Simulation summary

tetragonal rutile SnO2, Al(Sn)–Al(Sn) complex, charge -1, spin 1/2, about Cs symmetry, nucleus: Sn with 6 O at 2.06 to 2.09 Å, 4.67 Å from the atom with the most spin by DD-PBE0 on HSE06 geometries (remark: the isotropic part lacks core polarization) → isotropic ¹¹⁹Sn hyperfine coupling constant A_iso 18.3 MHz, ¹¹⁹Sn dipolar hyperfine coupling T (A∥ = a_iso + 2T) 0.49 MHz